Computed values

When the V_N^0 defect (next to 6 Sc) in Sc3In2GaN6 (space group P-3m1, No. 164) (periodic cell with 36 atoms) is calculated with hybrid DFT (HSE06), the calculated gap between filled and empty levels is 0.000 eV.
We ran hybrid DFT (HSE06) on the Hf_Mo^0 defect in Hf2MoN3 (space group P-6m2, No. 187) (periodic cell with 48 atoms) and found that its density of states within about 0.4 eV of the Fermi level is 0.374 states/eV per atom.
We ran DFT (PBEsol) on the V_Pt^0 defect (next to 3 Sm and 6 Sn) in SmPtSn (space group P-62m, No. 189) (periodic cell with 27 atoms) and found that its mean outward shift of the defect site's first shell of neighbours is -0.054 Å and its largest shift of a host atom is 0.099 Å.
We ran HSE12 on RaSr2F6(100) (space group I4/mmm, No. 139) (8.4 Å thin film) and found that its electron affinity is 0.70 eV.